First-principles data

crystal  space group  system  functional  remark  result  measured
(110)-oriented FeB-type TiSi surface  Pnma, orthorhombic  thickness t = 9.5 Å  HSE06  -  density of states within about 0.2 eV of the Fermi level 0.286 states/eV per atom  -
YHfNi2Al4  Amm2  (010) surface, 4.1 Å film  HSE06  -  density of states within about 0.2 eV of the Fermi level 0.591 states/eV per atom  -
PtNi3  R-3m, rhombohedral  -  HSE06  -  density of states within about 0.2 eV of the Fermi level 0.297 states/eV per atom; spin polarisation near the Fermi level -17.68 %; largest spin moment on one atom 1.103 μB  -
(001)-oriented FePt3Ga surface  C2/c, monoclinic  thickness t = 8.7 Å  HSE06  -  density of states within about 0.2 eV of the Fermi level 0.360 states/eV per atom; spin polarisation near the Fermi level -8.16 %; largest spin moment on one atom 3.742 μB  -
(110)-oriented ZrPtCuAl surface  F-43m, cubic  thickness t = 4.5 Å  PBEsol  -  density of states within about 0.2 eV of the Fermi level 0.628 states/eV per atom  -
(100)-oriented Y3AsS2 surface  Immm, orthorhombic  thickness t = 7.9 Å  HSEsol  -  density of states within about 0.2 eV of the Fermi level 0.364 states/eV per atom  -
(001)-oriented UMn4P2 surface  P42/mnm, tetragonal  thickness t = 3.6 Å  LDA  -  density of states within about 0.2 eV of the Fermi level 1.439 states/eV per atom; spin polarisation near the Fermi level 14.04 %; largest spin moment on one atom 0.333 μB  -
Rh8Cu  I4/mmm, tetragonal  -  r2SCAN+SOC  -  density of states within about 0.2 eV of the Fermi level 1.608 states/eV per atom  -
(101)-oriented Ti4CoAg surface  P4/mmm, tetragonal  thickness t = 11.3 Å  PBEsol  -  density of states within about 0.2 eV of the Fermi level 0.899 states/eV per atom; largest spin moment on one atom 0.000 μB  -
(010)-oriented ZrNiB4 surface  Cmmm, orthorhombic  thickness t = 9.1 Å  PBEsol  -  density of states within about 0.2 eV of the Fermi level 0.251 states/eV per atom  -
V3Cr  P4/mmm  (110) surface, 6.2 Å film  SG4  -  density of states within about 0.2 eV of the Fermi level 1.543 states/eV per atom  -
MoPt4  I4/mmm  (110) surface, 5.8 Å film  r2SCAN  -  density of states within about 0.2 eV of the Fermi level 1.278 states/eV per atom  -
(10-11)-oriented CaMg6Zn6 surface  P6/mmm, hexagonal  thickness t = 4.2 Å  HSE06  -  density of states within about 0.2 eV of the Fermi level 0.426 states/eV per atom  -
Mg3HfAu4  P4/mmm  -  HSE06  -  density of states within about 0.2 eV of the Fermi level 0.369 states/eV per atom  -
TiCoSi4  R-3m  -  SCAN+rVV10  -  density of states within about 0.2 eV of the Fermi level 0.290 states/eV per atom  -
Ta2AgF12  P-1, triclinic  freestanding sheet, 1 monolayer  LDA  -  density of states within about 0.2 eV of the Fermi level 0.379 states/eV per atom  -
BaMgAgGe2  I-4m2  (100) surface, 4.5 Å film  r2SCAN  doubtful  density of states within about 0.2 eV of the Fermi level 0.415 states/eV per atom  -
Fe2PtPd  P4/mmm  (110) surface, 5.7 Å film  HISS  doubtful: the run may have ended in a false, metastable or unconverged electronic or spin state  density of states within about 0.2 eV of the Fermi level 0.325 states/eV per atom; spin polarisation near the Fermi level -29.93 %; largest spin moment on one atom 3.639 μB  -
TiTa2Mo6  P-31m, trigonal  -  BEEF-vdW  -  density of states within about 0.2 eV of the Fermi level 0.720 states/eV per atom  -
(11-20)-oriented Hf2ZnN surface  R-3m, rhombohedral  thickness t = 6.4 Å  r2SCAN+SOC  -  density of states within about 0.2 eV of the Fermi level 0.626 states/eV per atom  -
(100)-oriented WPt3 surface  Pmmn, orthorhombic  thickness t = 6.8 Å  HSE06  -  density of states within about 0.2 eV of the Fermi level 0.541 states/eV per atom  -
RhCoP  P4/nmm  -  PBEsol  -  density of states within about 0.2 eV of the Fermi level 0.776 states/eV per atom; shear modulus (Hill average) 93.68 GPa; Young's modulus (Hill average) 251.0 GPa; elastic constant C11 350.7 GPa; elastic constant C12 189.4 GPa; elastic constant C13 200.9 GPa  -
(110)-oriented Sc4AgZn surface  P4/mmm, tetragonal  thickness t = 4.6 Å  HSE06  -  density of states within about 0.2 eV of the Fermi level 0.722 states/eV per atom  -
W3MoC4  P-6m2  (11-20) surface, 4.3 Å film  r2SCAN+SOC  -  density of states within about 0.2 eV of the Fermi level 0.631 states/eV per atom  -
Pt5Cu4  I4/mmm  (100) surface, 8.1 Å film  LDA  -  density of states within about 0.2 eV of the Fermi level 1.149 states/eV per atom  -
Au2In3  P63/mmc, hexagonal  -  mBEEF  -  density of states within about 0.2 eV of the Fermi level 0.342 states/eV per atom  -
Sr2P  Fd-3m  (110) surface, 11.0 Å film  optB88-vdW  -  density of states within about 0.2 eV of the Fermi level 0.368 states/eV per atom  -
TaNbInC  P-6m2  -  HISS  -  density of states within about 0.2 eV of the Fermi level 0.330 states/eV per atom  -
MnGaGe  I4/mmm  -  HSE06  -  density of states within about 0.2 eV of the Fermi level 0.286 states/eV per atom; spin polarisation near the Fermi level -24.88 %; largest spin moment on one atom 3.800 μB  MnGaGe (Cu2Sb type, P4/nmm): ordered moment = 1.66 μB (for Mn, M(I) site)
Ta3IrRh2  P4/mmm  (101) surface, 8.3 Å film  PBEsol  -  density of states within about 0.2 eV of the Fermi level 0.964 states/eV per atom  -
Rh3Cu  R-3m, rhombohedral  -  PBEsol  -  density of states within about 0.2 eV of the Fermi level 1.123 states/eV per atom; mean Fermi velocity 4.363 10⁵ m/s; shear modulus (Hill average) 129.7 GPa; Young's modulus (Hill average) 333.1 GPa; elastic constant C11 470.6 GPa; elastic constant C12 161.4 GPa  -
W2B  I4/mcm, tetragonal  -  AM05  -  density of states within about 0.2 eV of the Fermi level 0.581 states/eV per atom  -